Compound, Symmetry, System, Theory, Remark, Result
HfGeO₄, C2/m, -, r2SCAN, -, hole mass (harmonic mean over directions) 2.301 m_e; median energy of the optical transitions 10.07 eV
Ga₂Al₄P₃Sb₃, P-4m2, -, PBEsol+D3, -, hole mass (harmonic mean over directions) 0.183 m_e
Ge5S2SeTe2, C2/m, -, r2SCAN, doubtful: the gap is so narrow that the bands may be inverted, hole mass (harmonic mean over directions) 0.028 m_e
CsCl-type MgO, -, at 4 GPa, optB88-vdW, -, hole mass (harmonic mean over directions) 1.330 m_e